GaIn5N6 (P2/m, no. 10) / MACE-MPA-0 (machine-learned potential) / heat of formation 0.23 eV atom⁻¹
Al3Ga5N7As (P3m1, no. 156) / DFT-LDA (remark: doubtful: it includes the strain energy of another functional's geometry) / heat of formation -0.88 eV atom⁻¹
MgLu3O (Pm-3m) / DFT-LDA / heat of formation -1.29 eV atom⁻¹
RuLaCa2Sr (P4/mmm, no. 123) / r2SCAN meta-GGA / heat of formation -0.05 eV atom⁻¹
SnY2CaC (P4/mmm, no. 123) / DFT-LDA / heat of formation -0.64 eV atom⁻¹
Al4N3As (Pmm2, no. 25) / HSE06 hybrid DFT / heat of formation -1.00 eV atom⁻¹
PdMo2Hf3 (P4/mmm, no. 123) / r2SCAN-L (remark: doubtful: it includes the strain energy of another functional's geometry) / heat of formation -0.28 eV atom⁻¹
AuKCs3Cl3 (P4/mmm, no. 123) / BEEF-vdW / heat of formation -1.70 eV atom⁻¹
ordered In0.5Ga0.5Sb0.5P0.5 (P4/nmm, no. 129) / r2SCAN meta-GGA / heat of formation 0.06 eV atom⁻¹
Au2MgCaSi (I-4m2, no. 119) / HSE06 hybrid DFT (remark: doubtful: it includes the strain energy of another functional's geometry) / heat of formation -0.48 eV atom⁻¹
Ag2Hf (P6/mmm, no. 191) / N12 / heat of formation 0.04 eV atom⁻¹
ZnNaAs (P63/mmc, no. 194) / DFT (PBEsol) / heat of formation -0.38 eV atom⁻¹